Simulation summary

Formula, Symmetry, Case, Theory, Average nearest-neighbor distance [Å], Vertical distance between the film's topmost and bottommost nuclei [Å], Minimum atomic pair distance r_min [Å]
RhPt3(110), P4/mmm, 7.8 Å film, r2SCAN meta-GGA, 2.692, 5.741, 2.665
YbHg3(10-10), P63/mmc, 11.2 Å film, r2SCAN meta-GGA, 3.075, 9.410, 3.069
fergusonite LaNbO4, C2/c, "(110) surface, 4.9 Å film", HSE06 hybrid DFT, 1.907, 4.553, 1.813
Li3Ba2NbN4(001), C2/c, 19.1 Å film, HSE06 hybrid DFT, 2.113, 17.96, 1.850
Hf6PdGa2(10-10), P-62m, 13.5 Å film, r2SCAN meta-GGA, 2.798, 12.07, 2.673
MgSc3Ni2, P4/mmm, "(110) surface, 8.9 Å film", r2SCAN meta-GGA, 2.640, 6.794, 2.463
AgCu6, R-3, "(11-20) surface, 3.4 Å film", r2SCAN meta-GGA, 2.426, 2.552, 2.401
PtNi3Si4(010), P21/m, 5.1 Å film, r2SCAN meta-GGA, 2.253, 3.372, 2.208